Calculated properties

| crystal | symmetry | method | remark | magnetic moment per atom [Bohr magnetons per atom] | observed |
|---|---|---|---|---|---|
| orthorhombic Zr$_5$Si$_2$Te$_2$ | Cmce, No. 64 | DFT (r2SCAN) | - | 0.0 | - |
| trigonal Hf$_8$Sn(CN$_2$)$_3$N$_{10}$ | P$\bar{3}$m1, No. 164 | r2SCANh | - | 0.0 | - |
| Mo2AlSi3 | P4mm | DFT (r2SCAN) | - | 0.0 | - |
| orthorhombic NbPd$_2$Pt | Pmmn, No. 59 | DFT (r2SCAN) | - | 0.0 | - |
| Gd2Co7-type La$_2$Co$_7$ | - | DFT (r2SCAN) | - | 1.1 | La2Co7 (P63/mmc): saturation moment per atom 0.733 μB |
| triclinic YGa$_3$Al$_8$P$_{12}$ | P1, No. 1 | B3LYP | - | 0.0 | - |
| rhombohedral ordered DySe$_{0.5}$S$_{0.5}$ | R$\bar{3}$m, No. 166 | DFT (r2SCAN) | 4f moments left out | 0.0 | - |
| HfTi4N6 | Cmcm | DFT (r2SCAN) | - | 0.0 | - |
| cubic Zr$_3$Cu$_3$O | Fd$\bar{3}$m, No. 227 | DFT (r2SCAN) | - | 0.0 | - |
| cubic AcPt$_3$ | Pm$\bar{3}$m, No. 221 | DFT (r2SCAN) | - | 0.0 | - |
| tetragonal Ba$_7$Cu$_{16}$AlO$_{16}$ | I$\bar{4}$2m, No. 121 | DFT-PBEsol | - | 0.0 | - |
| tetragonal Mn$_2$Fe$_4$Ga$_2$H | P4/mmm, No. 123 | DFT (r2SCAN) | - | 1.7 | - |